Simulation summary

Formula  Space group  Case  Theory  Remark  Result
perovskite BaZrO3 with 1 Y for Zr and 1 Nb for Zr in 8 formula units  -  lowest arrangement found, stress-free, space group P4/m, pseudocubic axes a ≤ b ≤ c, single domain at 0 K and fixed strain  LDA  the same calculation in r2SCAN+rVV10 missed its lab check  mean static permittivity 69.1; static permittivity along a 82.3; static permittivity along b 82.3; static permittivity along c 42.8
regular Si-Si bond with added OH near the interface of nitrided SiO2 on Si(001)  -  1.2 Å into the Si from interface 1  HSE06  one site in one model; a lower structure may be missing; this method missed its lab check  transition level above valence band of Si (+1/-1) 1.11 eV
Si–Cl bond scission by HF$_{2}$⁻(aq) in the SiH(SiH$_{3}$)$_{2}$–Cl cluster representing a halogen-etched Si surface  -  3 further explicit waters, etchant at 1 mol/L, associative path  LC-ωPBE-D3(BJ)/SMD//B3LYP-D4  this method missed its lab check; rough, as its top isn't a saddle  Gibbs energy barrier at 25 °C (largest rise from the reactants or any minimum reached first) 30.6 kJ/mol; log10 of the Eyring rate per bond in s⁻¹ (25 °C, 1 mol/L of etchant) 7.4
thermal (non-plasma) ALD process for NiAl on Al-terminated NiAl(100) with sequential allyl(cyclopentadienyl)nickel, AlI$_{3}$ and H$_{2}$ exposures  -  doses: 10 Pa for 2 s then 100 Pa for 10 s then 100 Pa for 10 s, with 5 s purges  a mean-field microkinetic model on RPBE//rev-vdW-DF2 (worse than guessing on published processes)  this model missed its lab check; growth from the precursor alone may be false; the precursor already loosens a ligand as it lands; the model has no sink for the precursor's carbon, so any that stays limits growth; no growth of NiAl; that may be false, as this functional puts deposition too far uphill  net Al growth per cycle (100 °C) 0.00 atoms/nm²; net Ni growth per cycle (100 °C) 0.00 atoms/nm²
W(110), with half a layer of O in threefold hollows (2×1), after adsorbing 3.5 Cl per nm²  -  removal of one surface atom as WO2Cl2(g), 1.13 nm² cell  RPBE//r2SCAN+rVV10  not checked against measurements; an upper bound  removal energy (at the easiest site found, with any ligands taken from the surface) 5.09 eV
substrate-free Hf$_{0.5}$Zr$_{0.5}$O$_{2}$ film with a thickness of 6 cation layers, cut parallel to the (111) plane of the polar Pca21 crystal  -  polar axis c, Hf and Zr in alternate planes, with 1 × (OH⁻ added on the positive face and H⁺ added on the negative face), doped with 2 N for O and 1 O vacancy per 45 Å² cell, dopants in the outermost cation layer at the polarization's negative face  LDA on r2SCAN+rVV10 geometries  not checked against measurements; includes a lasting rearrangement of the host  solution energy (taking up NH3 and giving off H2O) 2.421 eV per N
C$_{2}$H$_{6}$(a) → 2 CH$_{3}$(a) over Rh(100)  -  -  harmonic transition-state theory on rev-vdW-DF2  this method missed its lab check on barriers  log10 of the forward rate constant in s⁻¹ (200 °C) -4.6; log10 of the forward rate constant in s⁻¹ (300 °C) -1.8; log10 of the forward rate constant in s⁻¹ (400 °C) 0.2; log10 of the backward rate constant in s⁻¹ (300 °C, per site at unit coverages) -1.0; log10 of the reaction probability per collision from the gas (300 °C) -13.3
monoclinic hafnium oxide  P2$_{1}$/c, no. 14  boron on the hafnium site, charge +3, B relaxed off the site, like an interstitial beside a vacancy, no free-carrier scattering, 1e20 defects/cm³, averaged over directions  r2SCAN + T-matrix and Boltzmann transport  this method missed its lab check on dopants that give free carriers; the defect's scattering is probably a little low; the host's anharmonic force constants fit less well than usual  lattice thermal conductivity at 200 K 12.4 W/(m K); lattice thermal conductivity at 400 K 7.25 W/(m K); lattice thermal conductivity at 600 K 5.31 W/(m K)
Ni–CH$_{3}$N(CH$_{2}$)CH$_{2}$CH(CH$_{3}$)O bond cleavage in adsorbed Ni(CH$_{3}$N(CH$_{2}$)CH$_{2}$CH(CH$_{3}$)O) on Ni(111), with both fragments staying adsorbed  -  -  RPBE//rev-vdW-DF2  DFT didn't follow the whole path  activation barrier from the adsorbed reactant 1.07 eV
AlN (10$\bar{1}$0) surface, OH:Al = 1:1 and H:N = 1:1 in the top layer, OH on Al and H on N  -  reaction O-H* + InMe3 → O-InMe2* + CH4 (first ligand exchange), 0.93 nm² cell  r2SCAN+rVV10  -  Bader charge of the reacting In atom at the transition state 1.44 e; Bader charge of the reacting C atom at the transition state -0.45 e
MgF2(110)  -  ligand transfer F* + GeCl4 → Cl* + GeFCl3, which hands Cl to a top Mg atom (originally bonded to 5 F), 1.58 nm² cell  ωB97M-V//r2SCAN+rVV10  not checked against measurements  adsorption energy before reaction (negative if bound) -0.75 eV
a-InGaZnO$_{4}$ model prepared by cooling at 3 K/ps  -  O atom (bonded to 2 In and 2 Zn; 3.24 Å from the defect) at interstitial H (charge -1; as a hydroxyl; nearest metals Ga at 2.3 Å, Zn at 2.4 Å, Zn at 2.5 Å, Zn at 2.6 Å and In at 2.6 Å)  LAK on r2SCAN geometries  such values missed their lab check; a learned potential made the glass; it may ionize in a larger cell; metals trap two of the electrons, and in HSE06 such forms are almost never as stable as charge +1  quadrupole coupling C_Q of ¹⁷O 1.96 MHz
SiH$_{3}$SiHSiH$_{3}$ adsorbed on Br-precovered (7.4 nm⁻²) Si-terminated Mo$_{3}$Si(110)  -  1.35 nm² cell  optB88-vdW//rev-vdW-DF2  the same calculation in rev-vdW-DF2 missed its lab check on clean surfaces; the layer rearranges into a higher form than its reference, and a lower one may exist; an adsorbate has partly split  change in adsorption energy from the clean surface (positive if weaker) 2.50 eV
non-crystalline In–Ga–Zn oxide with [In]:[Ga]:[Zn] = 1:3:2  -  Zn atom (bonded to 4 O at 1.92 to 2.11 Å), defect-free, quenched sample 6  r2SCAN with semicore states  such values missed their lab check; a learned potential made the glass  quadrupole coupling C_Q of ⁶⁷Zn 19.8 MHz
tungsten disilicide  I4/mmm, no. 139  palladium diffusing interstitially  PBEsol on r2SCAN geometries  not checked against measurements  migration barrier (within the (001) plane) 3.33 eV; upper bound on the migration barrier (in all three dimensions) 3.79 eV
gaseous AsMe2(SiMe3)  -  name: dimethyl(trimethylsilyl)arsine  binary-encounter-Bethe (BEB) theory on Hartree-Fock orbitals with an ωB97M-V threshold  not checked against measurements  total electron-impact ionization cross section at 50 eV 21.3 Å²; total electron-impact ionization cross section at 70 eV 22.1 Å²; total electron-impact ionization cross section at 100 eV 21.0 Å²; total electron-impact ionization cross section at 200 eV 16.1 Å²; total electron-impact ionization cross section at 500 eV 9.21 Å²; total electron-impact ionization cross section at 1000 eV 5.52 Å²